DFT results

Compound; Symmetry; Case; Method; Remark; Result
CuInW2O8; P2; -; SevenNet-0 (machine-learned potential); -; "shear modulus (Hill average) 33.60 GPa; Young's modulus (Hill average) 91.47 GPa; Poisson's ratio (Hill average) 0.361; longitudinal speed of sound in a polycrystal 4.499 km/s; transverse speed of sound in a polycrystal 2.099 km/s; elastic Debye temperature 305.4 K"
Mg3Zr2O7; Cmc21; -; LAK; doubtful: it includes the strain energy of another functional's geometry; formation energy -3.31 eV per atom
KLaSn2O6; P4/mmm; +2% (001) biaxial strain; r²SCAN; -; strain normal to the (001) plane -1.134 %
VCo2NiSi2; P21/m; -; revPBE; -; density of states within about 0.4 eV of the Fermi level 0.867 states/eV per atom
WCrB8; C2/m; biaxially strained by -4.5% in the (100) plane, cell otherwise fixed; PBE; -; "density of states within about 0.2 eV of the Fermi level 0.096 states/eV per atom; energy relative to the unstrained cell 79.74 meV/atom; mean in-plane stress, positive in tension -38.40 GPa"
KSrZrBiO6; F-43m; -; SevenNet-0 (machine-learned potential); -; formation energy -2.20 eV per atom
Hf2ZrS6; C2/m; -0.5% (001) biaxial strain; LDA; -; hole mass (harmonic mean over directions) 0.595 m_e
TiNb2TaO8; Pm; biaxially strained by +1.6% in the (010) plane, cell otherwise fixed; SevenNet-l3i5 (machine-learned potential); -; "energy relative to the unstrained cell 7.455 meV/atom; mean in-plane stress, positive in tension 5.867 GPa"
Pb3HfNb2O9; Cmmm; -; LDA (VWN); -; density of states within about 0.4 eV of the Fermi level 0.302 states/eV per atom
Li2TaNbO6; R-3; -; r²SCAN; doubtful: it includes the strain energy of another functional's geometry; formation energy -2.90 eV per atom
SnMgSTe; R3m; -1.5% (0001) biaxial strain; rev-vdW-DF2; -; "energy relative to the unstrained cell 3.157 meV/atom; mean in-plane stress, positive in tension -1.318 GPa"
Ca2PI; R-3m; under uniaxial strain of +1.2% in the [11-20] direction; PBE; -; static dielectric constant 13.2